Computed values

## GaLiH4 [I-4]
r2SCAN results
mass density: 1.59 g/cm³
E_compound − E_competing phases: 23 meV atom⁻¹
E_coh per atom: 2.43 eV per atom

## LuLiO2 [I41/amd]
r2SCAN results
electronic contribution to the dielectric constant from r2SCAN: 3.65

## Ba4Cu3FeO8 [P42/mmc]
HSE06 results
theoretical electronic band gap: 2.6 eV

## BaO [Cmcm]
r²SCANh results
theoretical smallest direct gap: 4.00 eV
mass density: 5.79 g/cm³
E_compound − E_competing phases: 118 meV atom⁻¹
expt.: BaO (NaCl type, Fm-3m): smallest direct gap = 3.98 eV (single crystal, 2 K, direct gap at X point); BaO (halite type, Fm-3m): density = 6.02 g/cm³

## ordered Rb0.6Na0.4GdO2 [P-1]
r2SCAN results
volume: 17 Å^3/atom

## VTiLi2O4 [P-1]
r2SCAN results
volume: 9 Å^3/atom

## Ni13La [Fm-3c]
r²SCAN+rVV10 results
formation energy: -0.1 eV per atom

## CdLa2GeO6 [R-3]
r2SCAN results
electronic contribution to the dielectric constant from r2SCAN: 4.59

## TlScLi2 [F-43m]
r2SCAN results
volume: 20 Å^3/atom

## LaLiRb2Br6 [Fm-3m]
HSE06 results
theoretical smallest direct gap: 5.29 eV

## NbTa2I7 [I4/mmm]
r²SCAN+rVV10 results
mass density: 6.38 g/cm³
E_compound − E_competing phases: 39 meV atom⁻¹
E_coh per atom: 3.90 eV per atom

## V2BiLuO8 [I-4m2]
r²SCAN+rVV10 results
volume: 13 Å^3/atom

## Mg3BaS4 [I-42m]
r²SCANh results
magnetic moment per atom: 0.0 Bohr magnetons per atom

## PbCaSr [P4/nmm]
HSE06 results
theoretical smallest direct gap: 1.06 eV

## CsSnSb [Imm2]
r²SCAN+rVV10 results
mass density: 5.11 g/cm³
E_compound − E_competing phases: 30 meV atom⁻¹
E_coh per atom: 2.77 eV per atom

## RaSn2 [P-3m1]
r2SCAN results
magnetic moment per atom: 0.0 Bohr magnetons per atom